Sr2AlTaO6 (space group P4/mmm), +1.5% biaxial strain in the (001) plane
functional: PBE
energy relative to the unstrained structure: 5.983 meV/atom
average in-plane stress (tensile positive): 5.175 GPa

rhombohedral CsGeBr3 (space group R3m), -2% biaxial strain in the (0001) plane
functional: PBE
energy relative to the unstrained structure: 1.540 meV/atom
average in-plane stress (tensile positive): -0.326 GPa

tetragonal SiGe<sub>3</sub> (space group P-4m2), +2.4% (001) biaxial strain
functional: LDA
energy relative to the unstrained structure: 10.98 meV/atom
average in-plane stress (tensile positive): 3.333 GPa

Sr2TiSnO6 (space group I4/m), +3% uniaxial strain along [001]
functional: PBE
energy relative to the unstrained structure: 7.173 meV/atom
applied uniaxial stress (σ > 0 for tension): 5.840 GPa

InGa3As4 (space group Cm), +0.8% biaxial strain in the (100) plane
functional: PBE
energy relative to the unstrained structure: 1.251 meV/atom
average in-plane stress (tensile positive): 1.039 GPa

monoclinic Ni<sub>3</sub>IrSi<sub>4</sub> (space group Pm), +1% (100) biaxial strain
functional: MACE-MPA-0 (machine-learned potential)
energy relative to the unstrained structure: 1.852 meV/atom
average in-plane stress (tensile positive): 2.291 GPa

Ti4CN3 (space group Pmmm), +4.5% biaxial strain in the (001) plane, other dimensions held
functional: MACE-MPA-0 (machine-learned potential)
energy relative to the unstrained structure: 73.71 meV/atom
average in-plane stress (tensile positive): 24.22 GPa

hexagonal Y<sub>2</sub>Ca<sub>2</sub>CAs<sub>2</sub> (space group P-6m2), [0001]–[1-100] shear strain: +4.5%
functional: PET-OMat-S (machine-learned potential)
energy relative to the unstrained structure: 4.234 meV/atom
shearing stress: 1.149 GPa

hexagonal Sn<sub>3</sub>Zn<sub>2</sub>O<sub>8</sub> (space group P6<sub>3</sub>mc), (0001)-plane biaxial strain: -3%, cell clamped out of plane
functional: SevenNet-0 (machine-learned potential)
energy relative to the unstrained structure: 27.87 meV/atom
average in-plane stress (tensile positive): -12.55 GPa

wurtzite InN (space group P63mc), -0.75% biaxial strain in the (10-10) plane
functional: PBEsol
energy relative to the unstrained structure: 1.264 meV/atom
average in-plane stress (tensile positive): -1.626 GPa

orthorhombic Zn<sub>7</sub>S<sub>6</sub>Se (space group Imm2), -0.5% (001) biaxial strain
functional: Stillinger-Weber (force field)
energy relative to the unstrained structure: 0.346 meV/atom
average in-plane stress (tensile positive): -0.547 GPa

zincblende AlP (space group F-43m), ε_[001] = +1.5%, uniaxial
functional: LDA
energy relative to the unstrained structure: 1.196 meV/atom
applied uniaxial stress (σ > 0 for tension): 1.323 GPa

orthorhombic Mo<sub>3</sub>WS<sub>8</sub> (space group Imm2), ε_[100] = -1.5%, uniaxial
functional: PET-OMat-S+D3(BJ) (machine-learned potential)
energy relative to the unstrained structure: 2.595 meV/atom
applied uniaxial stress (σ > 0 for tension): -3.228 GPa

rhombohedral Bi<sub>2</sub>Sb<sub>2</sub>S<sub>3</sub>Te<sub>3</sub> (space group R3m), +2% (001) biaxial strain
functional: LDA
energy relative to the unstrained structure: 6.082 meV/atom
average in-plane stress (tensile positive): 1.718 GPa

HfSSe (space group P3m1), +2% biaxial strain in the (0001) plane
functional: PET-OMAD-S+D3(BJ) (machine-learned potential)
energy relative to the unstrained structure: 7.398 meV/atom
average in-plane stress (tensile positive): 2.694 GPa

PbGeSi14 (space group P-42m), +1.6% uniaxial strain along [001], other dimensions held
functional: GFN1-xTB (tight binding)
energy relative to the unstrained structure: 2.079 meV/atom
applied uniaxial stress (σ > 0 for tension): 1.796 GPa

monoclinic Cu<sub>4</sub>ClI<sub>3</sub> (space group Cm), [001]–[010] shear strain: +5.4%
functional: PET-MAD-S 1.6 (machine-learned potential)
energy relative to the unstrained structure: 3.003 meV/atom
shearing stress: 0.721 GPa

tetragonal In<sub>5</sub>P<sub>4</sub>As (space group I-4m2), +0.75% (001) biaxial strain
functional: PET-MAD-S 1.6+D3(BJ) (machine-learned potential)
energy relative to the unstrained structure: 0.697 meV/atom
average in-plane stress (tensile positive): 0.570 GPa

In5GaAl2N8 (space group Cm), -2.4% biaxial strain in the (001) plane
functional: CHGNet 0.3.0 (machine-learned potential)
energy relative to the unstrained structure: 8.546 meV/atom
average in-plane stress (tensile positive): -4.037 GPa

Ti3Ta3C4Si2 (space group P3m1), +0.8% biaxial strain in the (0001) plane
functional: PET-OMat-S (machine-learned potential)
energy relative to the unstrained structure: 1.715 meV/atom
average in-plane stress (tensile positive): 2.698 GPa

rhombohedral Hf<sub>2</sub>NiFeO<sub>6</sub> (space group R3), +4.5% (0001) biaxial strain
functional: SevenNet-0 (machine-learned potential)
energy relative to the unstrained structure: 37.80 meV/atom
average in-plane stress (tensile positive): 11.63 GPa

rhombohedral AlCu<sub>7</sub> (space group R-3m), (11-20)-plane biaxial strain: -2.4%, cell clamped out of plane
functional: GFN1-xTB (tight binding)
energy relative to the unstrained structure: 6.666 meV/atom
average in-plane stress (tensile positive): -3.366 GPa

orthorhombic Nb<sub>3</sub>TaC<sub>2</sub>N<sub>2</sub> (space group Pmm2), -2.25% (100) biaxial strain
functional: MACE-MPA-0 (machine-learned potential)
energy relative to the unstrained structure: 20.37 meV/atom
average in-plane stress (tensile positive): -13.37 GPa

trigonal Cd<sub>4</sub>Se<sub>3</sub>Te (space group P3m1), ε_[0001] = +3%, uniaxial
functional: PET-OMat-S+D3(BJ) (machine-learned potential)
energy relative to the unstrained structure: 4.719 meV/atom
applied uniaxial stress (σ > 0 for tension): 1.704 GPa

rhombohedral Zr<sub>2</sub>Te<sub>3</sub> (space group R-3), ε_[0001] = +1.5%, uniaxial
functional: MACE-MPA-0 (machine-learned potential)
energy relative to the unstrained structure: 1.132 meV/atom
applied uniaxial stress (σ > 0 for tension): 0.844 GPa

K2NiF4 (space group I4/mmm), -1.2% biaxial strain in the (001) plane
functional: PET-OMat-S (machine-learned potential)
energy relative to the unstrained structure: 1.454 meV/atom
average in-plane stress (tensile positive): -1.280 GPa

In2SeS (space group R3m), +2.25% shear strain between [1-100] and [0001]
functional: LDA
energy relative to the unstrained structure: 0.652 meV/atom
shearing stress: 0.360 GPa

cubic Pt (space group Fm-3m), -1.5% (001) biaxial strain
functional: GFN1-xTB (tight binding)
energy relative to the unstrained structure: 0.246 meV/atom
average in-plane stress (tensile positive): -0.524 GPa

Sc2GaAlO6 (space group P-6m2), -2.4% biaxial strain in the (0001) plane
functional: SevenNet-l3i5 (machine-learned potential)
energy relative to the unstrained structure: 12.78 meV/atom
average in-plane stress (tensile positive): -8.232 GPa

MoS<sub>2</sub>, two-dimensional structure, both in-plane lattice constants changed by +2.4%
functional: WC
energy relative to the unstrained structure: 16.17 meV/atom
avg. in-plane σ<sub>2D</sub> (tension > 0): 3.780 N/m

tetragonal NbTiSr<sub>2</sub>O<sub>6</sub> (space group P4/mmm), -1.6% (110) biaxial strain
functional: PET-OMat-S (machine-learned potential)
energy relative to the unstrained structure: 7.618 meV/atom
average in-plane stress (tensile positive): -6.120 GPa

monoclinic Ga<sub>4</sub>FeAgSe<sub>8</sub> (space group C2), [010]–[100] shear strain: +4.5%
functional: PET-OMat-S (machine-learned potential)
energy relative to the unstrained structure: 3.777 meV/atom
shearing stress: 1.056 GPa